Calculated properties

According to r²SCAN, Ni₆SiAs (#123) has a hyperbolic bandwidth of 0.00 eV and an interband ε_2 averaged over 800–2500 nm of 42.
According to r²SCAN, La₃CuGa₁₀ (#47) has a hyperbolic bandwidth of 0.00 eV and an interband ε_2 averaged over 800–2500 nm of 35.
At the r²SCAN level, Sc₆C₂NSe₃ (#12) shows a hyperbolic bandwidth of 0.18 eV and an interband ε_2 averaged over 800–2500 nm of 0.09.
At the r²SCAN level, YCu₃Zn₂ (#191) shows a hyperbolic bandwidth of 0.00 eV and an interband ε_2 averaged over 800–2500 nm of 40.
According to r²SCAN, Y₂Cu₃AuGa₄ (#115) has a hyperbolic bandwidth of 0.00 eV and an interband ε_2 averaged over 800–2500 nm of 28.
According to r²SCAN, Cu₆Zn₂Ga (#12) has a hyperbolic bandwidth of 0.00 eV and an interband ε_2 averaged over 800–2500 nm of 17.
At the r²SCAN level, Ca₂MgIn₂ (#127) shows a hyperbolic bandwidth of 0.00 eV and an interband ε_2 averaged over 800–2500 nm of 33.
At the r²SCAN+rVV10 level, Bi₃Sb (#25) shows a hyperbolic bandwidth of 0.20 eV and an interband ε_2 averaged over 800–2500 nm of 73.
At the r²SCAN+rVV10 level, BaSrNiCu (R3m) shows a hyperbolic bandwidth of 0.00 eV and an interband ε_2 averaged over 800–2500 nm of 25.
According to r²SCAN, Sc₆SbS₄ (#63) has a hyperbolic bandwidth of 0.00 eV and an interband ε_2 averaged over 800–2500 nm of 38.
According to r²SCAN, SrAu₂In₂ (#139) has a hyperbolic bandwidth of 0.00 eV and an interband ε_2 averaged over 800–2500 nm of 24.
At the r²SCAN level, RhPd₃Pt₄ (#71) shows a hyperbolic bandwidth of 0.00 eV and an interband ε_2 averaged over 800–2500 nm of 52.
At the r²SCAN level, Y₆AlS₅ (#12) shows a hyperbolic bandwidth of 0.00 eV and an interband ε_2 averaged over 800–2500 nm of 12.
According to r²SCAN, Pd₄CuIn₃ (#123) has a hyperbolic bandwidth of 0.00 eV and an interband ε_2 averaged over 800–2500 nm of 27.
According to r²SCAN, Zr₆NiAl₂ (#189) has a hyperbolic bandwidth of 0.00 eV and an interband ε_2 averaged over 800–2500 nm of 29.
At the r²SCAN level, V₆FeCo (#123) shows a hyperbolic bandwidth of 0.00 eV and an interband ε_2 averaged over 800–2500 nm of 64.
According to r²SCAN, MgPdIn4 (I4/mcm) has a hyperbolic bandwidth of 0.00 eV and an interband ε_2 averaged over 800–2500 nm of 54.
At the r²SCAN level, Sc₃Mg₂Pd (#65) shows a hyperbolic bandwidth of 0.00 eV and an interband ε_2 averaged over 800–2500 nm of 35.
At the r²SCAN level, Hf₃Se₄ (#12) shows a hyperbolic bandwidth of 0.12 eV and an interband ε_2 averaged over 800–2500 nm of 22.
At the r²SCAN level, YNi₂Zn (#194) shows a hyperbolic bandwidth of 0.00 eV and an interband ε_2 averaged over 800–2500 nm of 35.
At the r²SCAN level, MgZn₅Ga₆ (#10) shows a hyperbolic bandwidth of 0.00 eV and an interband ε_2 averaged over 800–2500 nm of 50.
According to r²SCAN, La₅Au₃ (#193) has a hyperbolic bandwidth of 0.00 eV and an interband ε_2 averaged over 800–2500 nm of 48.
At the r²SCAN level, Ca2Pd3AgAl4 (P-4m2) shows a hyperbolic bandwidth of 0.00 eV and an interband ε_2 averaged over 800–2500 nm of 46.
At the r²SCAN level, Y6GeSe5 (C2/m) shows a hyperbolic bandwidth of 0.00 eV and an interband ε_2 averaged over 800–2500 nm of 6.6.